Calculated properties

Task: estimate the r2SCAN+rVV10 with HSE06 band edges + a hydrogenic model with r2SCAN's band mass result for interstitial Al in zinc-blende InP (space group F-43m) (in the growth that favours it most, with chemical potentials relative to the elements of -0.76 eV for Al) (remark: a lower state may be missing; not checked against measurements).
Answer: ΔE_f(q = 0) with the Fermi energy at the VBM 3.71 eV

Task: estimate the r2SCAN+rVV10 with HSE06 band edges result for a Bi-for-S substitution in 2H-MoS2 (space group P63/mmc, No. 194) (at the chemical-potential limit giving the lowest formation energy, Δμ(Bi) = 0 eV, Δμ(S) = -1.49 eV (elemental references)) (remark: not converged with the cell's size; not checked against measurements).
Answer: ΔE_f(q = 0) with the Fermi energy at the VBM 1.24 eV, ΔE_f(q = -1) with the Fermi energy at the VBM 1.58 eV and formation energy with the Fermi level at midgap 0.84 eV

Task: estimate the r2SCAN with HSE06 band edges result for a Ge-for-As substitution in CuAu-ordered GaAlAs2 (chemically ordered alloy, growth conditions giving the lowest formation energy, Δμ(Ge) = 0 eV, Δμ(As) = -0.9 eV with respect to elemental Ge and As) (remark: not checked against measurements).
Answer: ΔE_f(q = 0) with the Fermi energy at the VBM 1.23 eV, ΔE_f(q = -1) with the Fermi energy at the VBM 1.38 eV and formation energy with the Fermi level at midgap 0.46 eV

Task: estimate the r2SCAN+rVV10 with HSE06 band edges + a hydrogenic model with r2SCAN's band mass result for Cl on Te's site in rhombohedral Sb2Te3 (space group R-3m) (on the 3a site with 6 Sb neighbours at a mean 3.17 Å, in the growth that favours it most, with chemical potentials relative to the elements of -1.46 eV for Cl and -0.22 eV for Te) (remark: an unsure finite-size correction; not checked against measurements).
Answer: ΔE_f(q = 0) with the Fermi energy at the VBM 0.62 eV

Q: What does hybrid DFT (HSE06) give for a P interstitial in alpha-Si3N4 (each chemical potential set to the energy per atom of the pure element) (remark: a lower state may be missing; not checked against measurements)?
A: The ΔE_f(q = -1) with the Fermi energy at the VBM is 8.65 eV and the ΔE_f(q = -3) with the Fermi energy at the VBM is 18.35 eV.

Q: What does r2SCAN with HSE06 band edges give for an As-for-Ga substitution in monoclinic GaAl7N8 (space group Cm, No. 8) (chemically ordered alloy, growth conditions giving the lowest formation energy, Δμ(As) = -0.64 eV, Δμ(Ga) = -0.27 eV with respect to elemental As and Ga) (remark: not checked against measurements)?
A: The ΔE_f(q = +2) with the Fermi energy at the VBM is -1.34 eV, the ΔE_f(q = +1) with the Fermi energy at the VBM is 2.06 eV, the ΔE_f(q = 0) with the Fermi energy at the VBM is 5.15 eV, the ΔE_f(q = -1) with the Fermi energy at the VBM is 9.72 eV, the ΔE_f(q = -2) with the Fermi energy at the VBM is 14.35 eV and the formation energy with the Fermi level at midgap is 3.89 eV.

Q: What does r2SCAN+rVV10 with HSE06 band edges give for a C-for-S substitution in hexagonal CdS (at the chemical-potential limit giving the lowest formation energy, Δμ(C) = 0 eV, Δμ(S) = -1.57 eV (elemental references)) (remark: not checked against measurements)?
A: The ΔE_f(q = +3) with the Fermi energy at the VBM is 3.34 eV, the ΔE_f(q = +2) with the Fermi energy at the VBM is 3.73 eV, the ΔE_f(q = +1) with the Fermi energy at the VBM is 4.50 eV, the ΔE_f(q = 0) with the Fermi energy at the VBM is 4.98 eV, the ΔE_f(q = -1) with the Fermi energy at the VBM is 6.13 eV and the ΔE_f(q = -2) with the Fermi energy at the VBM is 8.18 eV.

Task: estimate the hybrid DFT (HSE06) result for a Mn-for-Zr substitution in tetragonal ZrO2 (each chemical potential set to the energy per atom of the pure element) (remark: a hybrid suits this metal reservoir poorly; not checked against measurements).
Answer: ΔE_f(q = -1) with the Fermi energy at the VBM 8.73 eV and ΔE_f(q = -2) with the Fermi energy at the VBM 11.39 eV

Q: What does r2SCAN+rVV10 with HSE06 band edges give for a Cd-for-W substitution in 2H-WSe2 (space group P63/mmc, No. 194) (at the chemical-potential limit giving the lowest formation energy, Δμ(Cd) = -1.45 eV, Δμ(W) = -1.83 eV (elemental references)) (remark: the defect may not keep this charge in a larger cell; not checked against measurements)?
A: The ΔE_f(q = +2) with the Fermi energy at the VBM is 4.51 eV.

Q: What does r2SCAN with HSE06 band edges give for a Si-for-Hf substitution in monoclinic HfZrO4 (space group P21, No. 4) (chemically ordered alloy, growth conditions giving the lowest formation energy, Δμ(Si) = -7.11 eV, Δμ(Hf) = -9.21 eV with respect to elemental Si and Hf) (remark: not checked against measurements)?
A: The ΔE_f(q = 0) with the Fermi energy at the VBM is 2.68 eV, the ΔE_f(q = -1) with the Fermi energy at the VBM is 7.44 eV, the ΔE_f(q = -2) with the Fermi energy at the VBM is 12.42 eV and the formation energy with the Fermi level at midgap is 2.68 eV.

Q: What does r2SCAN with HSE06 band edges give for a B-for-O substitution in sinoite (Si2ON2) (at the chemical-potential limit giving the lowest formation energy, Δμ(B) = -0.51 eV, Δμ(O) = -4.66 eV (elemental references)) (remark: not checked against measurements)?
A: The ΔE_f(q = +2) with the Fermi energy at the VBM is 1.51 eV, the ΔE_f(q = +1) with the Fermi energy at the VBM is 2.41 eV, the ΔE_f(q = 0) with the Fermi energy at the VBM is 4.74 eV, the ΔE_f(q = -1) with the Fermi energy at the VBM is 8.43 eV, the ΔE_f(q = -2) with the Fermi energy at the VBM is 13.78 eV and the formation energy with the Fermi level at midgap is 4.74 eV.

Task: estimate the r2SCAN with HSE06 band edges result for a Fe interstitial in rhombohedral ZnInGaO4 (space group R3m, No. 160) (dopant-favourable growth limit, μ_Fe − μ_Fe(elemental) = 0 eV) (remark: a lower state may be missing; not checked against measurements).
Answer: ΔE_f(q = +2) with the Fermi energy at the VBM -2.76 eV and ΔE_f(q = +1) with the Fermi energy at the VBM 0.14 eV

Task: estimate the r2SCAN with HSE06 band edges result for Pt on Ti's site in anatase TiO2 (space group I41/amd) (in the growth that favours it most, with chemical potentials relative to the elements of 0 eV for Pt and -7.8 eV for Ti) (remark: not converged with the cell's size; not checked against measurements).
Answer: ΔE_f(q = +4) with the Fermi energy at the VBM -2.10 eV

Task: estimate the r2SCAN with HSE06 band edges result for a F-for-N substitution in wurtzite GaN (space group P63mc, No. 186) (at the chemical-potential limit giving the lowest formation energy, Δμ(F) = -3.88 eV, Δμ(N) = -1.3 eV (elemental references)) (remark: not checked against measurements).
Answer: ΔE_f(q = +2) with the Fermi energy at the VBM -2.18 eV, ΔE_f(q = 0) with the Fermi energy at the VBM 3.13 eV and formation energy with the Fermi level at midgap 1.03 eV

Task: estimate the r2SCAN with HSE06 band edges + a polaron self-interaction correction result for a Sr-for-Sn substitution in ordered inverse spinel Zn2SnO4 (space group P4122, No. 91) (at the chemical-potential limit giving the lowest formation energy, Δμ(Sr) = -5.67 eV, Δμ(Sn) = -3.41 eV (elemental references)) (remark: not checked against measurements).
Answer: ΔE_f(q = -1) with the Fermi energy at the VBM 6.38 eV

Q: What does r2SCAN with HSE06 band edges give for As on N's site in ScAl7N8 (space group Cm) (an ordered alloy, on the 2a site with 4 Al neighbours at a mean 1.94 Å, in the growth that favours it most, with chemical potentials relative to the elements of 0 eV for As and -1.17 eV for N) (remark: the host itself is unstable; the chemical potentials are unsure; not checked against measurements)?
A: The ΔE_f(q = +2) with the Fermi energy at the VBM is 0.61 eV, the ΔE_f(q = 0) with the Fermi energy at the VBM is 2.90 eV, the ΔE_f(q = -2) with the Fermi energy at the VBM is 14.32 eV and the formation energy with the Fermi level at midgap is 2.90 eV.

Q: What does hybrid DFT (HSE06) give for a Si-for-O substitution in B-Ta2O5 (at the 4e position coordinated by 2 Ta atoms, mean bond length 1.91 Å, using elemental reservoirs) (remark: not checked against measurements)?
A: The ΔE_f(q = -2) with the Fermi energy at the VBM is 16.87 eV.

Q: What does r2SCAN with HSE06 band edges give for a Ta-for-Al substitution in 2H-AlN (at the chemical-potential limit giving the lowest formation energy, Δμ(Ta) = -0.38 eV, Δμ(Al) = -0.94 eV (elemental references)) (remark: an unsure finite-size correction; not checked against measurements)?
A: The ΔE_f(q = -3) with the Fermi energy at the VBM is 21.36 eV.

Q: What does r2SCAN with HSE06 band edges give for interstitial Ni in Pb2ZrTiO6 (space group R3m) (in the growth that favours it most, with chemical potentials relative to the elements of 0 eV for Ni) (remark: a lower state may be missing; not checked against measurements)?
A: The ΔE_f(q = +4) with the Fermi energy at the VBM is -4.75 eV, the ΔE_f(q = +3) with the Fermi energy at the VBM is -4.09 eV, the ΔE_f(q = +2) with the Fermi energy at the VBM is -2.96 eV, the ΔE_f(q = +1) with the Fermi energy at the VBM is -0.81 eV, the ΔE_f(q = 0) with the Fermi energy at the VBM is 2.37 eV and the formation energy with the Fermi level at midgap is 0.92 eV.

Q: What does r2SCAN with HSE06 band edges give for a P interstitial in LiNbO3-type LiTaO3 (dopant-favourable growth limit, μ_P − μ_P(elemental) = -0.16 eV) (remark: a lower state may be missing; an unsure finite-size correction; not checked against measurements)?
A: The ΔE_f(q = +5) with the Fermi energy at the VBM is -14.43 eV and the formation energy with the Fermi level at midgap is -0.84 eV.

Q: What does r2SCAN with HSE06 band edges + a hydrogenic model with r2SCAN's band mass give for a F-for-O substitution in monoclinic WO3 (space group P21/c, No. 14) (Wyckoff site 4e with 2 W neighbors at an average distance of 1.91 Å, under the growth conditions most favorable to the defect, Δμ_F = -3.08 eV and Δμ_O = -2.3 eV relative to the elemental phases) (remark: not checked against measurements)?
A: The ΔE_f(q = 0) with the Fermi energy at the VBM is 0.07 eV.

Q: What does r2SCAN with HSE06 band edges give for a La-for-C substitution in 4H-SiC (space group P63mc, No. 186) (2b site, 4-fold coordinated by Si, average neighbour distance 1.88 Å, at the chemical potentials giving the lowest formation energy, μ_La = -1.03 eV and μ_C = -0.01 eV referenced to the elements) (remark: an unsure finite-size correction; not converged with the cell's size; not checked against measurements)?
A: The ΔE_f(q = +5) with the Fermi energy at the VBM is 7.68 eV.

Task: estimate the r2SCAN with HSE06 band edges result for a Ni interstitial in monoclinic B4C (space group Cm, No. 8) (dopant-favourable growth limit, μ_Ni − μ_Ni(elemental) = -0.37 eV) (remark: a lower state may be missing; the defect may not keep this charge in a larger cell; an unsure finite-size correction; not checked against measurements).
Answer: ΔE_f(q = +3) with the Fermi energy at the VBM 2.42 eV and ΔE_f(q = -4) with the Fermi energy at the VBM 19.08 eV

Task: estimate the r2SCAN with HSE06 band edges result for a Si-for-La substitution in cubic La2O3 (Wyckoff 24d, CN = 6 (O), d_avg = 2.45 Å, optimal growth conditions for incorporation, μ_Si = μ_Si(element) + (-0.28 eV), μ_La = μ_La(element) + (-1.54 eV)) (remark: not checked against measurements).
Answer: ΔE_f(q = +1) with the Fermi energy at the VBM -1.17 eV and formation energy with the Fermi level at midgap 1.29 eV

Task: estimate the r2SCAN with HSE06 band edges result for an Al-for-Pb substitution in tetragonal PbTiO3 (at the chemical-potential limit giving the lowest formation energy, Δμ(Al) = -4.23 eV, Δμ(Pb) = 0 eV (elemental references)) (remark: not checked against measurements).
Answer: ΔE_f(q = +1) with the Fermi energy at the VBM 0.10 eV, ΔE_f(q = 0) with the Fermi energy at the VBM 2.98 eV and formation energy with the Fermi level at midgap 1.63 eV

Q: What does r2SCAN+rVV10 with HSE06 band edges give for a Sb-for-B substitution in h-BN (space group P63/mmc, No. 194) (at the chemical-potential limit giving the lowest formation energy, Δμ(Sb) = 0 eV, Δμ(B) = -1.77 eV (elemental references)) (remark: not converged with the cell's size; not checked against measurements)?
A: The ΔE_f(q = +1) with the Fermi energy at the VBM is 4.08 eV, the ΔE_f(q = 0) with the Fermi energy at the VBM is 4.79 eV, the ΔE_f(q = -1) with the Fermi energy at the VBM is 9.80 eV, the ΔE_f(q = -2) with the Fermi energy at the VBM is 14.57 eV and the formation energy with the Fermi level at midgap is 4.79 eV.

Q: What does r2SCAN with HSE06 band edges give for a Br-for-Si substitution in FeSi-type RuSi (at the chemical-potential limit giving the lowest formation energy, Δμ(Br) = -1.08 eV, Δμ(Si) = -1.32 eV (elemental references)) (remark: an unsure finite-size correction; not checked against measurements)?
A: The ΔE_f(q = +1) with the Fermi energy at the VBM is 4.69 eV, the ΔE_f(q = 0) with the Fermi energy at the VBM is 5.34 eV and the formation energy with the Fermi level at midgap is 5.06 eV.

Q: What does r2SCAN with HSE06 band edges give for a Cl interstitial in α-TeO2 (space group P41212, No. 92) (dopant-favourable growth limit, μ_Cl − μ_Cl(elemental) = -1.2 eV) (remark: a lower state may be missing; not checked against measurements)?
A: The ΔE_f(q = +1) with the Fermi energy at the VBM is 2.23 eV, the ΔE_f(q = -1) with the Fermi energy at the VBM is 5.21 eV and the formation energy with the Fermi level at midgap is 3.12 eV.

Task: estimate the r2SCAN with HSE06 band edges + a hydrogenic model with r2SCAN's band mass result for F on O's site in alpha-Ga2O3 (space group R-3c) (in the growth that favours it most, with chemical potentials relative to the elements of -3.82 eV for F and -3.34 eV for O) (remark: not checked against measurements).
Answer: ΔE_f(q = 0) with the Fermi energy at the VBM 1.44 eV

Task: estimate the r2SCAN+rVV10 with HSE06 band edges result for a Cl interstitial in 2H-MoSe2 (space group P63/mmc, No. 194) (dopant-favourable growth limit, μ_Cl − μ_Cl(elemental) = -1.2 eV) (remark: a lower state may be missing; not converged with the cell's size; not checked against measurements).
Answer: ΔE_f(q = +1) with the Fermi energy at the VBM 3.21 eV, ΔE_f(q = -1) with the Fermi energy at the VBM 3.84 eV and formation energy with the Fermi level at midgap 3.15 eV

Q: What does r2SCAN+rVV10 with HSE06 band edges give for Sn on Sb's site in AlSb (space group F-43m) (in the growth that favours it most, with chemical potentials relative to the elements of 0 eV for Sn and -0.48 eV for Sb) (remark: the defect may not keep this charge in a larger cell; not checked against measurements)?
A: The ΔE_f(q = +1) with the Fermi energy at the VBM is 1.24 eV.

Q: What does r2SCAN with HSE06 band edges give for a Cl-for-N substitution in monoclinic Al7BN8 (space group Cm, No. 8) (ordered alloy, lattice site 2a, coordination shell B ×1, Al ×3 at avg. 1.83 Å, best-case growth for forming this defect, Δμ(Cl) = -2.2 eV, Δμ(N) = -2.75 eV w.r.t. the pure elements) (remark: a lower state may be missing; the host itself is unstable; the chemical potentials are unsure; not checked against measurements)?
A: The ΔE_f(q = +2) with the Fermi energy at the VBM is -2.96 eV and the formation energy with the Fermi level at midgap is 2.12 eV.